compound, space group, case, theory, remark, result
TaReSe4, P-6m2, at 1 GPa, PBE+D3(BJ), -, lattice parameter along the a axis 3.370 Å; unit cell dimension c 12.16 Å; calculated density 9.485 g/cm^3; avg. NN distance r_NN 2.549 Å; min. Se–1NN distance 2.518 Å; d_max from Se to its first coordination shell 2.581 Å
ScIn3O6, R3, +1.6% biaxial strain in the (0001) plane, MACE-MPA-0 (machine-learned potential), -, volume 13.1 Å³/atom
MoZn3, Pm-3m, -, PBE, -, Poisson's ratio (Voigt–Reuss–Hill average) 0.267; isotropic aggregate V_P 5.330 km/s; shear sound speed (polycrystalline) 3.003 km/s; elastic Debye temperature θ_D 408.8 K
NaGa2, I4/mmm, -, PBEsol, -, mean density of states in a window of roughly ±0.2 eV centred on E_F 0.280 states/eV per atom; average band velocity magnitude at E_F 9.675 10⁵ m/s
LaLuCO, R3m, uniaxial strain ∥ [0001]: +1.5%, SevenNet-0 (machine-learned potential), without LO-TO splitting, highest-frequency Γ mode without LO–TO splitting 495 cm^-1
AuCu3Sn4, Pmma, (001) in-plane biaxial strain of +2%, PBEsol, -, volume 19.9 Å³/atom
CaF2-type CoSi2, -, "-2.25% biaxial strain in (110), no Poisson relaxation", revPBE, -, mean density of states in a window of roughly ±0.2 eV centred on E_F 0.341 states/eV per atom; average band velocity magnitude at E_F 7.401 10⁵ m/s; elastic strain energy 17.84 meV per atom; half-trace of the in-plane stress tensor (compression negative) -10.22 GPa
ordered MgZr0.5Ti0.5S3, R3, uniaxial strain ∥ [11-20]: -2%, PBE, -, computed bandgap energy 1.00 eV
Ti2N2O, Cmc21, -2% biaxial strain in the (100) plane, SevenNet-0+D3(BJ) (machine-learned potential), -, volume 14.9 Å³/atom
ordered Ta0.5Nb0.5O2, P21/c, -, PBEsol, -, mean density of states in a window of roughly ±0.4 eV centred on E_F 0.436 states/eV per atom
InB2N3, Amm2, -, rVV10, -, ΔH_f -0.32 eV atom⁻¹
ordered In0.5Ga0.5P0.5As0.5, R3m, (0001) in-plane biaxial strain of +2.4%, LDA, -, volume 24.3 Å³/atom
Cu2IrGa, Fm-3m, at 20 GPa, TPSS, -, computed bandgap energy 0.00 eV
Hf4TiC5, Immm, -, r2SCAN, -, d_max from Hf to its first coordination shell 2.318 Å
LuV4Si2, P42/mnm, -, PBE, -, maximum spin magnetic moment on a single atom 0.000 μB
AuCuO, Cmme, -, LDA, -, lattice parameter along the a axis 6.022 Å; unit cell dimension c 4.174 Å; calculated density 10.68 g/cm^3; avg. NN distance r_NN 1.882 Å; min. O–1NN distance 1.812 Å